DFT results

[PBEsol] manganese tungsten boride (MnWB4) [Immm]: energy of formation = -0.21 eV per atom
[RPA@r²SCAN] B19 IrMo (remark: doubtful: it includes the strain energy of another functional's geometry): energy of formation = -0.37 eV per atom
[PBEsol] Os4Si3Ge [R3]: energy of formation = -0.28 eV per atom
[HSE06] Hg4S3Te [R3m]: energy of formation = -0.22 eV per atom
[rev-vdW-DF2] LaYCu2Ga2 [P-3m1] (remark: doubtful: it includes the strain energy of another functional's geometry): energy of formation = -0.51 eV per atom
[r²SCAN+D3(BJ)] LuSbI6 [C2]: energy of formation = -1.24 eV per atom
[PET-OMAD-S (machine-learned potential)] Au5Cu intermetallic [P4/mmm]: energy of formation = -0.02 eV per atom
[PBEsol] tantalum tungsten molybdenum nitride (Ta2WMoN4) [Amm2]: energy of formation = -0.87 eV per atom
[HSE06] Ni4AgAl5 intermetallic [P4/mmm]: energy of formation = -0.59 eV per atom
[r2SCAN] CaPdBi intermetallic [F-43m]: energy of formation = -0.78 eV per atom
[vdW-DF2] Ba3GeN [Pm-3m]: energy of formation = -0.55 eV per atom
[r²SCAN+D4] aluminum gallium selenide (AlGa3Se8) [P1] (remark: doubtful: it includes the strain energy of another functional's geometry): energy of formation = -0.55 eV per atom
[PET-MAD-S 1.6+D3(BJ) (machine-learned potential)] CsH2I [Pmmn]: energy of formation = -0.96 eV per atom
[PBEsol] AuGeBi [P3m1]: energy of formation = 0.04 eV per atom
[SevenNet-l3i5 (machine-learned potential)] yttrium scandium gallium nitride (YSc2GaN) [P4/mmm]: energy of formation = -1.12 eV per atom
[SCAN] Zr4GeSn3 [P-43m] (remark: doubtful: it includes the strain energy of another functional's geometry): energy of formation = 0.45 eV per atom
[WC] CuAgHgSiTe4 [I-4] (remark: doubtful: it includes the strain energy of another functional's geometry): energy of formation = -0.04 eV per atom
[r2SCAN] TaMo intermetallic [Cmme]: energy of formation = -0.07 eV per atom
[r2SCAN] HgNa2Br2Cl2 [Cmmm]: energy of formation = -1.46 eV per atom
[TPSS] W5Ti3 intermetallic [Pm] (remark: doubtful: it includes the strain energy of another functional's geometry): energy of formation = 0.07 eV per atom
[r2SCAN] FeCo2In3Ga [C2/m] (remark: doubtful): energy of formation = 0.13 eV per atom
[LDA] indium aluminum gallium selenide (In2AlGaSe4) [Cm] (remark: doubtful: it includes the strain energy of another functional's geometry): energy of formation = -0.50 eV per atom
[LDA] Zn5S4Te [Imm2] (remark: doubtful: it includes the strain energy of another functional's geometry): energy of formation = -0.76 eV per atom
[PBEsol] yttrium scandium gallium nitride (Y3Sc2Ga2N7) [R-3m]: energy of formation = -1.34 eV per atom
[rVV10] Ag2ZnSiS2TeSe [Cm] (remark: doubtful: it includes the strain energy of another functional's geometry): energy of formation = -0.35 eV per atom
[r2SCAN] Sr3SSe2 [P-3m1]: energy of formation = -2.41 eV per atom
[MACE-MPA-0 (machine-learned potential)] copper oxide (CuO) [P42/mmc]: energy of formation = -0.72 eV per atom [experiment: CuO (C2/c): formation enthalpy -37.1 kcal/mol (298 K)]
[LDA] cubic double perovskite NbAlSr2O6 (remark: doubtful: it includes the strain energy of another functional's geometry): energy of formation = -3.42 eV per atom
[HSE06] scandium aluminum antimonide (ScAl4Sb5) [I-4]: energy of formation = -0.33 eV per atom
[RPA@r²SCAN] HfAuNiZn intermetallic [F-43m]: energy of formation = -0.35 eV per atom
[PET-OMat-S (machine-learned potential)] VPdGa2 intermetallic [P4/mmm]: energy of formation = -0.35 eV per atom
[r2SCAN] antiperovskite Sr3SnO [Pm-3m]: energy of formation = -1.70 eV per atom